DFT results

With r²SCAN+rVV10, we obtain for the W/o-Hf<sub>0.5</sub>Zr<sub>0.5</sub>O<sub>2</sub>/W stack in short circuit ((001)-oriented Pca2_1 film, (110)-oriented metal) (bcc W strained to fit an ordered-alloy film of 8 cation layers, sharp interfaces, single domain, P defined relative to cubic fluorite, top-electrode interface with 100% Y substitution in the outermost cation layer and 1/2 O removed per substituent, poled toward the top electrode) (remark: not checked against measurements) an electric field in the film perpendicular to the interfaces (positive in the polarisation direction) of -2.0 MV/cm.
Calculations on Si-Ti co-doped m-ZrO<sub>2</sub> (P21/c), 3.12 cat% Si and 3.12 cat% Ti (zero pressure, one Zr<sub>30</sub>SiTiO<sub>64</sub> SQS) with r2SCAN meta-GGA (remark: not checked against measurements; the polar phase is strongly distorted) yield a ΔE relative to the polar Pca2_1 phase of -44.6 meV per formula unit.
With HSE06 ΔSCF on r²SCAN geometries, we obtain for the nearest metal to an H on metal at interstitial H (charge -1) in a-In-Zn-O (cation ratio In:Zn = 1:1) (remark: not checked against measurements; a learned potential made the glass; some sites may ionize in a larger cell; some sites include a lasting rearrangement of the glass; most sites probably have a lower form) a 1σ spread of the Zn 2p core-level binding-energy shift over 18 sites where that atom is Zn of 0.27 eV.
Calculations on the Pd/o-Hf<sub>0.5</sub>Zr<sub>0.5</sub>O<sub>2</sub>/Pd stack in short circuit ((001)-oriented Pca2_1 film, (110)-oriented metal) (monodomain ordered-alloy ferroelectric 8 cation layers thick, fcc Pd constrained to its in-plane lattice, abrupt interfaces, polarization with respect to Fm-3m fluorite) with r²SCAN+rVV10 (remark: this method missed its lab check; an electrode reconstructed; includes any change in the interface's bonding) yield an n-type Schottky barrier for P away from the electrode relative to P toward it of -0.48 eV and a λ<sub>eff</sub> of -0.035 Å.
Calculations on a substitutional F impurity at the As site (FAs) in GaAs (M<sub>tot</sub> = 1 μ_B at q = +1, M<sub>tot</sub> = 0 μ_B at q = 0) with r2SCAN meta-GGA (remark: one charge is never the lowest (negative U); it has rearranged away from the named sites; such values missed their lab check) yield a relaxation energy in charge state 0, from the equilibrium geometry of charge state +1 of 0.77 eV.
With r2SCAN meta-GGA, we obtain for the recoil ejection of Cl from the surface of initially bare α-Al2O3(0001), then modified (O replaced by 2 Cl: 2.9 per nm²) (kick along the outward normal to the Cl atom, which has 2 Cl-Al bonds to the surface and lies 0.24 Å below the highest atom, 1.37 nm² cell at 0 K) (remark: not checked against measurements) a frozen-geometry removal energy E<sub>rem</sub> of neutral Cl of 5.68 eV.
Calculations on the gas-phase reaction CoCp2 + Si(OCH3)(OSiH3)3 → Co(CH3O)Cp + Si(OSiH3)3(cyclo[CHCHCHCHCH]) (second reactant: a molecular model of a methoxy group; surface modeled: silica) with PBE0-D3(BJ)//ωB97X-D3(BJ) (remark: not checked against measurements) yield a reaction enthalpy ΔH<sub>r</sub> (298 K) of 164.7 kJ/mol.
Calculations on H_i defect in amorphous In-W oxide, cation ratio In:W = 14:1 (-1 charge, hydroxyl H on an O linked to In at 2.14, 2.26, 2.62 Å, next O at 1.82 Å from H) with r2SCAN meta-GGA (remark: a learned potential made the glass; this method's wavenumbers just missed their lab check) yield a ν_O-H (harmonic) of 3547 cm-1, a d(O–H) of 0.974 Å and a Bader net charge on hydrogen of 0.60 e.
With r²SCAN on HSE06 geometries, we obtain for a complex of a substitutional B impurity at the Mg site and a substitutional Li impurity at the Mg site (BMg–LiMg) in MgO (charge -1, spin 1/2, about Cs symmetry, nucleus: Mg with 6 O at 2.04 to 2.14 Å and 1 B at 2.51 Å, 2.51 Å from the atom with the most spin, mean of 2 alike) a ²⁵Mg NQCC of -1.60 MHz and a ∫(ρ↑ − ρ↓) dV over the atom's Voronoi cell of 0.006 electrons.
Calculations on Ca on Al's site next to Zn on Al's site in wurtzite AlN (space group P63mc) (charge +1, spin 3/2, about Cs symmetry, nucleus: Al with 4 N at 1.86 to 1.89 Å, 3.97 Å from the atom with the most spin, mean of 2 alike) with HSE06 hybrid DFT (remark: a state with opposed spins is lower; the ground state is unsure) yield an aluminum-27 nuclear quadrupole coupling eQV_zz/h of -3.31 MHz, an EFG asymmetry parameter η of 0.76, a ∫(ρ↑ − ρ↓) dV over the atom's Voronoi cell of -0.002 electrons, a net s-electron spin within the atom's projector augmented-wave sphere of -0.003 electrons, a p contribution to the site's PAW-sphere spin magnetisation of -0.006 electrons and an integrated d spin density inside the atomic PAW sphere of 0.004 electrons.
With HSE06 on r²SCAN geometries, we obtain for an In atom (bonded to 6 O; 3.93 Å from the defect) at interstitial H (charge -1; as a hydroxyl; nearest metals Ga at 2.4 Å, Ga at 2.5 Å, Zn at 2.5 Å, In at 2.7 Å and In at 2.7 Å) in amorphous multicomponent oxide with In, Ga and Zn cations in a mole ratio of 3:2:1 (remark: such values missed their lab check, which had only other elements; a learned potential made the glass; it may ionize in a larger cell; metals trap two of the electrons, and in HSE06 such forms are almost never as stable as charge +1) a ¹¹⁵In quadrupole coupling C_Q (eQV_zz/h) of 118 MHz.
With rev-vdW-DF2, we obtain for the reaction AlH3(N(CH3)3)* → AlH3* + N(CH3)3* on Al/Sc-terminated Al3Sc(111) precovered with 2.5 acac per nm² (2.03 nm² cell, acac: acetylacetonate) (remark: the barrier may be too high, as the path starts above the reactants' lowest state) an Al-N separation at the saddle point for the dissociating bond of 2.78 Å, a magnitude of the TS imaginary frequency with the slab atoms held fixed of 50 cm-1, a net adsorbate charge at the transition state from Bader analysis of -1.02 e and a zero-point energy contribution to the forward activation barrier of -0.04 eV.